[DFT (PBEsol)] α-cristobalite SiO2(101) surface with 4.9 single silanol groups per nm², band of the symmetric C-H stretch of CH3 bonded to N (4 modes per cell) at the reacting site after the step O-Mo(NMe2)3* → O-MoH(NMe2)2* + MeN=CH2 (earlier: Mo(NMe2)4 binds at O-H and loses NMe2 as HNMe2), simulation cell of 1.6 nm² (remark: such values missed their lab check in r2SCAN+rVV10; the product may have lower forms): harmonic wavenumber (intensity-weighted mean) = 2902 cm-1